Simulation summary

| Formula | System | Functional | Remark | Ns↑ − Ns↓ in the atom's PAW sphere [electrons] | Spin-up minus spin-down p occupancy of the atom's PAW sphere [electrons] | on-site d spin population (PAW sphere) [electrons] |
|---|---|---|---|---|---|---|
| a-InGaZnO4 at a low density of 4.75 g/cm³ | In atom (neighbours O at 2.10, 2.10, 2.10, 2.21 and 2.35 Å; H at 2.28 Å; nearest metal Ga at 2.96 Å; 2.28 Å from the defect) at an O vacancy holding two H (charge +1; as two H on metals; the missing O was bonded to 2 In and 1 Ga; nearest metals Ga at 1.7 Å, In at 2.0 Å, In at 2.4 Å, Ga at 3.3 Å and Zn at 3.9 Å) | DFT-r2SCAN | a learned potential made the glass; the structure isn't a minimum in HSE06; this form is never the stable one in HSE06 | -0.006 | -0.003 | 0.003 |